DFT-r2SCAN gives F on O's site next to a vacancy of O in ZrSiO4 (space group I41/amd) (charge +3) an average Bader charge of 2 O atoms 1.7 Å from the defect center of -1.48 e, a net Bader charge of one silicon atom located 1.8 Å from the centre of the defect of 3.17 e, a net Bader charge of one zirconium atom located 3.0 Å from the centre of the defect of 2.79 e, a net Bader charge of one oxygen atom located 3.1 Å from the centre of the defect of -1.61 e, a net Bader charge of one zirconium atom located 3.1 Å from the centre of the defect of 2.76 e and an O QTAIM charge (single atom, 3.2 Å from the defect centre, lower-valued of 2 site types there) of -1.61 e.